Computed values

When a C substitutional on S (4-fold site) in tetragonal potassium copper sulfide (KCu₄S₃) (No. 123) (site fraction 1/12) is calculated with PBEsol, the density of electronic states g(E) within roughly 0.4 eV on either side of the Fermi level is 0.438 states/eV per atom.